First-principles data

FeSeO [P21/c] by HSE06 → volume 12.1 Å³/atom
tetragonal TiW2Al2 [P4/mbm, No. 127] by PBEsol+DMFT → largest long-lived d-shell local moment in the paramagnetic state 0.064 Bohr magnetons, maximum equal-time d-shell moment 1.575 Bohr magnetons, mass enhancement m*/m 1.062
monoclinic CuPtCo2O4 [P2/c, No. 13], at 6 GPa by r²SCAN (remark: doubtful: two programs disagree under PBEsol) → density of states N(E) averaged over approximately E_F ± 0.4 eV 0.252 states/eV per atom
TiO2-B, -1% uniaxial strain along [100] by HSE06 → calculated minimum direct energy gap 4.569 eV [measured: unstrained TiO2 (anatase, I41/amd): smallest direct gap = 3.5 eV]